Simulation summary

NiPt2S4 (space group Fd-3m) / r2SCAN meta-GGA / B/G: 2.14 / longitudinal sound velocity: 5.16 km s⁻¹ / transverse sound velocity: 2.77 km s⁻¹ / average sound velocity: 3.09 km s⁻¹ / Debye temperature (ΘD): 359 K / minimum lattice thermal conductivity κ_min: 0.91 W/(m·K)